DFT results

Crystal & Space group & System & Theory & Remark & Transverse Lorentz-force magnetoresistance Δρ/ρ (mean over three axes, B × MFP = 100 T nm) [%] & Transverse Lorentz-force magnetoresistance Δρ/ρ (mean over three axes, B × MFP = 1000 T nm) [%] & Relative resistivity change from orbital motion in a longitudinal magnetic field, averaged over three axes at Bℓ = 100 T nm [%] & Relative resistivity change from orbital motion in a longitudinal magnetic field, averaged over three axes at Bℓ = 1000 T nm [%] \\
\hline
BaCu8As4 & I4/m & r2SCAN structure & LAK + Boltzmann transport with a constant mean free path & not checked against measurements & 2.5 & 56 & 1.4 & 24 \\